First-principles data

At the HSE06 level, the (110) surface plane of In2Ag3Au8 (Cmmm) (7.0 Å thick film) (remark: doubtful: it includes the strain energy of another functional's geometry) shows a surface formation energy of 0.7 J/m2.